First-principles data

Sc5InN6 (P-3m1), Zr substituting for Sc (site 3 of 3), 1 in 15 / DFT (PBEsol) / calculated energy of the lowest unoccupied state relative to the highest occupied state 0.000 eV
HfSiC2 (R3m), As-for-C substitution (next to 1 Hf and 3 Si), 1/14 substitution / r²SCAN+rVV10 / largest local spin magnetic moment μ_spin 0.072 Bohr magnetons
rhombohedral perovskite BiAlO3, (11-20) face, slab thickness = 8.0 Å / optB88-vdW / E_vac − E_VBM 5.87 eV
LaAl2Pb2 (P-3m1), (10-11) face, slab thickness = 3.6 Å / DFT-LDA / specific surface energy 0.79 J/m^2